{"compound": "Zn4SeTe3", "space_group": "P3m1", "method": "PET-OMat-S (machine-learned potential)", "C44 [GPa]": 17.89, "ν (Hill average)": 0.296, "aggregate compressional wave velocity VP [km/s]": 3.699, "S-wave velocity of the polycrystalline material [km/s]": 1.991, "Debye temperature derived from elastic moduli [K]": 217.7}
{"compound": "Cu2Au7", "space_group": "P-31m", "method": "PET-OMat-S (machine-learned potential)", "C44 [GPa]": 21.66, "frequency of the highest optical mode at Γ in the computed cell [cm-1]": 163.6, "ν (Hill average)": 0.440, "aggregate compressional wave velocity VP [km/s]": 3.065, "S-wave velocity of the polycrystalline material [km/s]": 1.000, "Debye temperature derived from elastic moduli [K]": 132.4}
{"compound": "LaLiNaCsI6", "space_group": "R3", "method": "GGA-PBEsol", "C44 [GPa]": 3.77, "frequency of the highest optical mode at Γ in the computed cell [cm-1]": 194.3, "CsNa2LaI6–CsLi2LaI6 mixing energy (R3 endmembers as reference) [meV per atom]": -0.846, "ν (Hill average)": 0.338, "aggregate compressional wave velocity VP [km/s]": 2.036, "S-wave velocity of the polycrystalline material [km/s]": 1.006}
{"compound": "Lu2SbO2", "space_group": "I4/mmm", "method": "MACE-MPA-0 (machine-learned potential)", "C44 [GPa]": 22.61, "ν (Hill average)": 0.319, "aggregate compressional wave velocity VP [km/s]": 4.015, "S-wave velocity of the polycrystalline material [km/s]": 2.069, "Debye temperature derived from elastic moduli [K]": 261.2}
{"compound": "NbTa2Si2C5", "space_group": "P3m1", "method": "PET-MAD-S 1.6 (machine-learned potential)", "C44 [GPa]": 83.65, "ν (Hill average)": 0.283, "aggregate compressional wave velocity VP [km/s]": 6.833, "S-wave velocity of the polycrystalline material [km/s]": 3.759, "Debye temperature derived from elastic moduli [K]": 536.0}
{"compound": "Hg4Se3Te", "space_group": "R3m", "method": "BEEF-vdW", "C44 [GPa]": 9.55, "ν (Hill average)": 0.357, "aggregate compressional wave velocity VP [km/s]": 2.602, "S-wave velocity of the polycrystalline material [km/s]": 1.226, "Debye temperature derived from elastic moduli [K]": 127.4}
{"compound": "HgLiAgSiTe4", "space_group": "I-4", "method": "SevenNet-l3i5 (machine-learned potential)", "C44 [GPa]": 14.72, "ν (Hill average)": 0.328, "aggregate compressional wave velocity VP [km/s]": 2.854, "S-wave velocity of the polycrystalline material [km/s]": 1.445, "Debye temperature derived from elastic moduli [K]": 152.1}
{"compound": "Hf2SbS", "space_group": "R3m", "method": "MACE-MPA-0 (machine-learned potential)", "C44 [GPa]": 79.47, "ν (Hill average)": 0.313, "aggregate compressional wave velocity VP [km/s]": 4.088, "S-wave velocity of the polycrystalline material [km/s]": 2.134, "Debye temperature derived from elastic moduli [K]": 260.9}